zinc-blende GeSi (space group F-43m), Fe substituting for Si, an ordered alloy, charge 0, spin 2, about C3v symmetry, nucleus: Ge with 3 Si at 2.38 to 2.41 Å and 1 Fe at 2.43 Å, 2.43 Å from the atom with the most spin, mean of 3 alike
functional: DD-PBE0 on HSE06 geometries
remark: the isotropic part lacks core polarization
isotropic ⁷³Ge hyperfine coupling a: -5.24 MHz
axial ⁷³Ge hyperfine coupling b (A∥ = a + 2b): -1.10 MHz

α-Ge, complex formed by a substitutional In impurity and a Ge vacancy, at the measured lattice, charge -2, spin 1/2, about C2h symmetry, nucleus: Ge with 4 Ge at 2.45 to 2.48 Å, 4.16 Å from the atom with the most spin, mean of 4 alike
functional: r2SCAN on HSE06 geometries
remark: probably depends on the cell's size; sensitive to the k-mesh; the isotropic part lacks core polarization
isotropic ⁷³Ge hyperfine coupling a: -2.45 MHz
axial ⁷³Ge hyperfine coupling b (A∥ = a + 2b): -0.75 MHz

rutile GeO2 (space group P42/mnm), Co on Ge's site, charge -2, spin 3/2, about D2h symmetry, nucleus: Ge with 6 O at 1.81 to 1.93 Å, 3.43 Å from the atom with the most spin, mean of 4 alike
functional: HSE06
remark: the isotropic part lacks core polarization
isotropic ⁷³Ge hyperfine coupling a: -1.00 MHz
axial ⁷³Ge hyperfine coupling b (A∥ = a + 2b): -0.07 MHz